DFT results

AM05 gives As2HfIr2Zr [P-4m2, #115] a mixing energy relative to ZrIrAs and HfIrAs in the F-43m structure of -0.382 meV/atom.